Calculated properties

At the HSE06 level, the (110) surface of tetragonal Zr₅Fe₄Rh (P4/mmm) (t_film = 4.5 Å) shows a density of states within about 0.2 eV of the Fermi level of 0.488 states/eV per atom, a spin polarisation near the Fermi level of -12.37 % and a largest spin moment on one atom of 2.929 μB.

At the r²SCAN level, a Ga_Si center in tetragonal Co₃Si (I4/mmm) (substituted fraction x = 1/8) shows a density of states within about 0.4 eV of the Fermi level of 0.943 states/eV per atom, a spin polarisation near the Fermi level of -61.94 %, a net spin moment of the cell of 29.42 μB and a largest spin moment on one atom of 1.713 μB.

According to r²SCAN, tetragonal Cs₈K₂Cu₂O₄TeS (I4/mmm) (remark: doubtful) has a hole mass (harmonic mean over directions) of 2.265 m_e.

At the r2SCAN+SOC level, a Hg_Au center in tetragonal Zr₂PdAu (P4/mmm) (substituted fraction x = 1/8) shows a substitution energy of 0.60 eV.

According to SCAN+rVV10, a neutral Se_Sb center (site 3 of 3) in monoclinic ScSb₃Se₆ (Cm) (30-atom supercell) has a calculated gap between filled and empty levels of 0.000 eV.

At the r²SCAN level, monoclinic La₃Pt₂Si₄ (C2/m) shows a volume of 22.3 Å³ per atom.

At the HSE06+D3(BJ) level, an I_S center (site 1 of 3) in trigonal In₂Ga₂S₃Te (P3m1) (substituted fraction x = 1/12) (remark: doubtful) shows a calculated widest gap near the Fermi level of 0.914 eV.

According to r2SCAN+D3(BJ), monoclinic WMoSSe₃ (P2/m) (remark: doubtful) has an electron effective mass of 0.62 electron masses.

According to r2SCANh, monoclinic Ba₂V₃O₉ (P2₁) (remark: doubtful) has a calculated widest gap near the Fermi level of 2.136 eV.

According to r²SCAN, the (100) surface of Ag3Cu (P4/nmm) (4.3 Å film) has a mean distance to the nearest neighbour of 2.650 Å, a distance between the film's outermost nuclei of 3.015 Å and a shortest distance between two atoms of 2.399 Å.

At the AM05 level, an In_Si center (4-fold site) in orthorhombic SnSi₃CGe₃ (Amm2) (substituted fraction x = 1/12) (remark: doubtful: it includes the strain energy of another functional's geometry) shows a substitution energy of -0.69 eV.

According to PBEsol, SrAgAl6 (P4/mmm) has an elastic constant C33 of 106.5 GPa, an elastic constant C44 of 38.54 GPa, a Poisson's ratio (Hill average) of 0.310, a longitudinal speed of sound in a polycrystal of 5.361 km/s, a transverse speed of sound in a polycrystal of 2.812 km/s and an elastic Debye temperature of 342.7 K.

At the BLYP level, the (101) surface of tetragonal Ru₂Ir₃Zn (P4/mmm) (t_film = 13.1 Å) shows a work function of 4.38 eV.

According to r²SCAN, triclinic Pd₂Co₃NiSn₈ (P1) has a density of 8.932 g/cm³, a mean distance to the nearest neighbour of 2.627 Å, a lattice constant a of 6.597 Å, a lattice constant b of 6.619 Å, a lattice constant c of 6.624 Å and a mean distance from Ni to its 10 nearest neighbours of 2.685 Å.

According to PBEsol, the (001) surface of monoclinic Sr₅Ga₂ (C2/c) (t_film = 4.0 Å) has a surface energy of 0.51 J/m².

According to r2SCAN+D3(BJ), a two-dimensional crystal of trigonal InSiTe₃ (P3̄1m) (2 layers thick) has a calculated smallest direct gap of 0.955 eV.

At the HSE06 level, the (010) surface of monoclinic Sc₃Te₂S₂ (C2/m) (t_film = 9.4 Å) shows a work function of 3.89 eV.

At the r²SCAN level, a S_O center (2-fold site) in orthorhombic PdHgRh₂O₆ (Cmmm) (substituted fraction x = 1/18) (remark: doubtful) shows a substitution energy of 1.37 eV.

At the PBEsol level, the (010) surface of monoclinic Sr₂Ni₂Sn₂N (C2/m) (t_film = 10.4 Å) shows a work function of 3.70 eV.

At the r²SCAN level, tetragonal Pt₈Au (I4/mmm) shows a density of states within about 0.4 eV of the Fermi level of 1.413 states/eV per atom.

According to PBEsol, Sn substituting for Y in Y2Ru2O7 (Fd-3m) (1 in 8) (remark: doubtful) has a lattice constant a of 10.06 Å and a mean distance from the doped site to its 8 nearest neighbours of 2.336 Å.

At the HSE06 level, an Ag_Cu center in cubic LuCu₆O₈ (Fm3̄m) (8.33% Ag doping) shows a density of states within about 0.4 eV of the Fermi level of 0.296 states/eV per atom.

According to PBEsol+DMFT, the (100) surface of tetragonal Tl₂MnSiSe₄ (I4̄2m) (t_film = 4.0 Å) (remark: not the ground state) has a largest lasting moment of a d shell in the paramagnet of 4.808 μB and a largest instantaneous moment of a d shell of 4.828 μB.

At the r2SCAN+D4 level, a two-dimensional crystal of 4H-cadmium bromide (2 layers thick) shows an electron affinity of 3.90 eV.

According to vdW-DF-cx, the (101̄0) surface of hexagonal La₃IrNi₂Zn₃ (P6̄2m) (t_film = 6.2 Å) has a work function of 2.03 eV.

According to r²SCAN, tetragonal WInO₄ (I4₁/a) has a volume of 12.2 Å³ per atom.

According to SCAN, trigonal Nb₃AlC₂N₂ (P3m1) has a density of states within about 0.4 eV of the Fermi level of 0.456 states/eV per atom.

According to PBEsol, a neutral Va_Ge center (next to 3 Si and 1 Sn) in monoclinic SnSi₂Ge₃ (P2₁) (24-atom supercell) has a density of states within about 0.4 eV of the Fermi level of 0.258 states/eV per atom.

At the HSE06 level, a (101̄0)-cut slab of Pd₆Sn₂Si (approximately 12 Å thick, indexed in the unit cell of the ordered structure) shows a work function of 4.59 eV.

According to rMS-RPBEl, CaY5Ag3 (Amm2) (remark: doubtful: it includes the strain energy of another functional's geometry) has a formation energy of -0.18 eV per atom.

According to PBEsol, the (110) surface of tetragonal RuNbO₄ (I4₁md) (t_film = 7.2 Å) (remark: doubtful) has a surface energy of 1.42 J/m².

At the PBEsol level, a neutral Va_Pd center in tetragonal Ca₂Pd₂Cu₄P₅ (I4/mmm) (26-atom supercell) shows a density of states within about 0.4 eV of the Fermi level of 0.288 states/eV per atom.